First-principles data

HSE06 (relaxed in HSE06) predicts that F_O in amorphous In-Ga-Zn-O (In:Ga:Zn = 2:3:1) (remark: a learned potential made the glass; not checked against measurements; a lower hop is often missed; one hop doesn't show how mobile it is) has a σ(Ea) over sites, lowest single hop of F, q = +1 of 0.60 eV. HSE06 (relaxed in HSE06) predicts that Cl interstitial in low-density amorphous InGaZnO4 (4.75 g/cm³) (remark: a learned potential made the glass; not checked against measurements; a lower hop is often missed; one hop doesn't show how mobile it is) has a σ(Ea) over sites, lowest single hop of Cl, q = -1 of 0.48 eV.